Calculations on a N monovacancy (V_N) in LaCN₂Cl (P2₁/m) (2e site (0.57, 0.25, 0.84)) with r2SCAN with HSE06 band edges yield an ε(+1/0) − E_v of 3.67 eV and an E_c − ε(+1/0) of 0.99 eV.
Calculations on a substitutional Sc impurity at the Mg site (Sc_Mg) in magnesite (magnesium carbonate) (R-3c) (at the allowed chemical potentials that minimize its formation energy) with r2SCAN with HSE06 band edges yield an E_f(q = +1, E_F = E_VBM) of -3.06 eV, an E_f(q = 0, E_F = E_VBM) of 2.58 eV, an E_f(q = -1, E_F = E_VBM) of 8.35 eV, an E_f(q = -2, E_F = E_VBM) of 15.25 eV and an E_f(q = -3, E_F = E_VBM) of 22.33 eV.
With r²SCAN, we obtain for Ru₂SrO₆(0001) surface (P-31m) (terminated by a half layer of Sr, with 3 O beneath) a γ_surf of 0.87 J m-2.
Calculations on the (101) surface of Cu2ZnSnSe4 (I-42m) (ending in half a plane of Zn over Se) with r²SCAN yield a mean tensile surface stress (τ_11 + τ_22)/2 of -0.3 N/m.
Calculations on a random alloy of Cd0.75Mn0.25Se (P63mc) with r2SCAN+rVV10 yield a volume of 27.5 Å^3/atom.
With r2SCAN with HSE06 band edges, we obtain for Be on Al's site in alpha-Al2O3 (R-3c) a full width at half maximum of the emission band at 300 K for electron capture at charge 0 of 0.83 eV.
With HSE, we obtain for the Ge-H pair (Ge_C–Hᵢ) in diamond (carbon) (remark: shallow levels aren't counted) a highest charge state in which the defect is stable of 1 e and a lowest stable charge state q_min of -1 e.
With r²SCAN, we obtain for layered RhLiO₂(10-17) surface (R-3m) (terminated by a half layer of Li, with O beneath) a γ_surf of 1.28 J m-2.
Calculations on a neutral Se vacancy in TiSe3 (P21/m) (site 2e at 0.61 0.25 0.83, Se-rich) with r2SCAN+rVV10 yield a net moment change of 0.0 μB.
With r²SCAN, we obtain for the B-Cl pair (B_Si–Cl_C) in 4H-carborundum an ε(+2/+1) − E_v of 1.77 eV, an ε(+1/0) − E_v of 2.15 eV and an ε(0/-1) − E_v of 2.56 eV.
With HSE, we obtain for the (101) surface of Bi2O2S (I4/mmm) (ending in Bi over O, from the bulk band edges) an ionization potential of 4.75 eV.
With r²SCAN, we obtain for a (10-11)-oriented surface of YAB (yttrium aluminium borate) (R32) (O-terminated, with O and Al beneath and, on the other side, O-terminated, with O and B beneath) a mean E_surf of 1.01 J m-2, an occupied surface-state energy referenced to the valence band top of 1.04 eV and a tensile surface stress averaged over both faces and all in-plane directions of 3.1 N/m.
With r2SCAN+U, we obtain for CoGd₂BaO₅ (Immm) a calculated energy band gap of 2.33 eV.
With r²SCAN, we obtain for the (021) surface of Mn3B (Cmcm) (ending in Mn over MnB) a γ_surf of 2.32 J m-2.
Calculations on the aluminum–indium anti-site defect pair in ordered In₀.₂₅Al₀.₇₅As (P-43m) (charge: 0) with r²SCAN yield a ΔE for site exchange of a nearby atom pair of -0.05 eV.
Calculations on interstitial Cd in CdZnTe2 (I-42d) with r2SCAN+rVV10 with HSE06 band edges (remark: further charges may be stable) yield a zero-phonon transition energy for hole capture by the q = +1 defect of 1.09 eV, a lattice reorganization energy λ (h⁺ capture, initial q = +1) of 0.33 eV, an emission peak energy for radiative hole capture in charge state +1 of 0.76 eV and an emission bandwidth at 300 K for hole capture by a center of charge +1 of 0.31 eV.
With r2SCAN with HSE06 band edges, we obtain for the S self-interstitial (Sᵢ) in ordered Mg₀.₈Cd₀.₂S (I-4m2) a number of unpaired electrons in the +1 charge state of 1, a number of unpaired electrons in the 0 charge state of 0.00 and a number of unpaired electrons in the -2 charge state of 0.00.
With r2SCAN with HSE06 band edges, we obtain for a N monovacancy (V_N) in ZrMgN₂ (R-3m) (at the allowed chemical potentials that minimize its formation energy) (remark: further charges may be stable) an E_f(q = +3, E_F = E_VBM) of -3.14 eV, an E_f(q = +2, E_F = E_VBM) of -2.26 eV, an E_f(q = +1, E_F = E_VBM) of -0.64 eV and an E_f(q = 0, E_F = E_VBM) of 1.40 eV.
With r²SCAN, we obtain for a random substitutional alloy of HfₓZr₁₋ₓO₂ (x = 0.1) (Pbca) an average hafnium–oxygen nearest-neighbour (NN) separation of 2.15 Å and an average zirconium–oxygen nearest-neighbour (NN) separation of 2.16 Å.
Calculations on Al₃Ta₅C(10-11) surface (P6₃/mcm) (Ta₂C-terminated, with TaAl beneath and, on the other side, TaAl-terminated, with TaAl and TaAl beneath) with r²SCAN yield a mean E_surf of 2.67 J m-2 and a tensile surface stress averaged over both faces and all in-plane directions of 2.1 N/m.
Calculations on monoclinic scandium oxide fluoride(11-1) surface (F-terminated, with O beneath, from the bulk band edges) with r²SCAN yield an electron affinity χ of 2.17 eV.
With r2SCAN+rVV10 with HSE06 band edges, we obtain for a substitutional Ni impurity at the Al site (Ni_Al) in AlK₃P₂ (P-1) (atomic position 2i: 0.35, 0.22, 0.57) (remark: further charges may be stable) an ε(0/-1) − E_v of 0.50 eV and an E_c − ε(0/-1) of 0.91 eV.
Calculations on Tl₃Ce₅(101) surface (I4/mcm) (Tl-terminated, with Ce beneath and, on the other side, Ce-terminated, with Ce beneath) with r²SCAN yield a mean E_surf of 0.86 J m-2 and a tensile surface stress averaged over both faces and all in-plane directions of 0.4 N/m.
Calculations on Ga₄NiCa(112) surface (Cmcm) (Ga-terminated, with Ni beneath) with r²SCAN yield a work function of 3.99 eV.